Calculated properties

Calculations on a C atom (in a molecule with no bond to the surface; bonded to O and Co; one of 2 alike) of intact adsorbed CoCp(CO)2 on OH-terminated α-cristobalite SiO2(101) bearing 4.9 single Si–OH groups per square nanometer (coverage 0.61 per nm²) with r2SCAN ΔSCF on r2SCAN+rVV10 geometries (remark: not checked against measurements) yield a core-level C 1s binding-energy shift (relative to C bonded to O and Co in gaseous CoCp(CO)2) of 0.37 eV, an initial-state part of the C 1s shift (relative to C bonded to O and Co in gaseous CoCp(CO)2) of 0.99 eV and a final-state (screening) part of the C 1s shift (relative to C bonded to O and Co in gaseous CoCp(CO)2) of -0.62 eV.